Computed values

crystal, system, method, remark, result
bare RuAl(110) surface, "Br atom (bonded to Si, and to Ru of the surface; one of 2 alike) of intact adsorbed SiBr4, coverage 1.00 per nm²", PBEsol ΔSCF on r2SCAN+rVV10 geometries, "not checked against measurements; at best metastable, as a reacted form is lower", Br 3d5/2 binding energy shift relative to Br bonded to Si in gas-phase SiBr4 (work function of the adsorbate-free surface added) -1.35 eV
(2×2)-O_fcc/Ir(111) at θ_O = 0.25, "Br atom (bonded to Br, and to Ir of the surface) of intact adsorbed Br2, coverage 0.98 per nm²", PBEsol ΔSCF on r2SCAN+rVV10 geometries, "not checked against measurements; at best metastable, as a reacted form is lower", "shift in the bromine 3d5/2 binding energy with respect to bromine bonded to bromine in gaseous Br2, once the adsorbate-free surface's work function is added -2.80 eV"
amorphous HfO2 bearing 6.7 OH groups per square nanometer, "Br atom (no bond to the surface; accepting 5 H bonds from O) of reacted HBr (split into Br (with no bond to the surface) and H (on O)), coverage 0.84 per nm²", PBEsol ΔSCF on r2SCAN+rVV10 geometries, "not checked against measurements; one small patch, and a learned potential made the glass; other products may be lower", Br 3d5/2 core-level shift (CLS) from the line of Br bound to H in gas-phase HBr -4.63 eV
pristine ruthenium (0001) substrate, "Br atom (bonded to Ti, and to Ru of the surface; one of 2 alike) of intact adsorbed TiBr4, coverage 0.99 per nm²", RPBE ΔSCF on r2SCAN+rVV10 geometries, "not checked against measurements; partly dissociated, with a bond stretched by over 18%", Br 3d5/2 binding energy shift relative to Br bonded to Ti in gas-phase TiBr4 (work function of the adsorbate-free surface added) -1.95 eV
"Si(100)-(2×1) with every dimer capped by one OH and one H, the OH groups aligned on one side of the row", "Br atom (bonded to Hf; one of 4 alike) of intact adsorbed HfBr4, coverage 0.85 per nm²", HSE06 ΔSCF on r2SCAN+rVV10 geometries, not checked against measurements, Br 3d5/2 core-level shift (CLS) from the line of Br bound to Hf in gas-phase HfBr4 -2.13 eV
amorphous Al2O3 with 7.2 OH per nm², "Br atom (in Br3Si; bonded to Si; one of 3 alike) of reacted SiBr4 (split into Br3HOSi (with OH from the slab, with no bond to the surface) and Br (on Al)), coverage 0.90 per nm²", HSE06 ΔSCF on r2SCAN+rVV10 geometries, "not checked against measurements; one small patch, and a learned potential made the glass; the surface is metastable, as it has a lower form; other products may be lower", Br 3d5/2 core-level shift (CLS) from the line of Br bound to Si in gas-phase SiBr4 -1.28 eV
bare Cu(111), "Br atom (bonded to Ti, and to Cu of the surface; one of 2 alike) of intact adsorbed TiBr4, coverage 1.14 per nm²", RPBE ΔSCF on r2SCAN+rVV10 geometries, not checked against measurements, Br 3d5/2 binding energy shift relative to Br bonded to Ti in gas-phase TiBr4 (work function of the adsorbate-free surface added) -2.40 eV
α-cristobalite SiO2(101) with 4.9 single silanols per nm², "Br atom (bonded to Al; accepting an H bond from O; one of 2 alike) of intact adsorbed AlBr3, coverage 0.61 per nm²", PBEsol ΔSCF on r2SCAN+rVV10 geometries, not checked against measurements, Br 3d5/2 core-level shift (CLS) from the line of Br bound to Al in gas-phase AlBr3 -1.25 eV
distorted form of the adsorbate-free c-TaN(100) surface, "Br atom (bonded to Ta of the surface) of reacted HBr (split into Br (on Ta) and H (on Ta)), coverage 0.65 per nm²", r2SCAN ΔSCF on r2SCAN+rVV10 geometries, "not checked against measurements; the thin slab distorts; the surface is metastable, as it has a lower form; the slab is probably too thin, so it may be 0.4 eV off; other products may be lower", "Br 3d5/2 binding energy shift relative to Br bonded to H in gas-phase HBr (work function of the adsorbate-free surface added) -5.27 eV; initial-state contribution to the bromine 3d5/2 chemical shift from bromine bonded to hydrogen in HBr vapour, corrected by adding the adsorbate-free substrate's work function -1.99 eV; Br 3d5/2 core-level shift minus its initial-state part, both relative to Br bonded to H in gas-phase HBr and with the adsorbate-free surface work function added -3.28 eV"
"(111)-oriented CoSi2 with a bare surface ending in the atomic planes Si, Co, Si", "Br atom (bonded to Si and Co of the surface) of reacted HBr (split into Br (on Co and Si) and H (on Co)), coverage 0.91 per nm²", RPBE ΔSCF on r2SCAN+rVV10 geometries, not checked against measurements; other products may be lower, Br 3d5/2 binding energy shift relative to Br bonded to H in gas-phase HBr (work function of the adsorbate-free surface added) -3.26 eV
pristine rhodium (111) substrate, "Br atom (bonded to 3 Rh of the surface; one of 2 alike) of reacted Br2 (split into 2 × Br (on Rh)), coverage 1.01 per nm²", PBEsol ΔSCF on r2SCAN+rVV10 geometries, not checked against measurements; other products may be lower, "shift in the bromine 3d5/2 binding energy with respect to bromine bonded to bromine in gaseous Br2, once the adsorbate-free surface's work function is added -3.03 eV"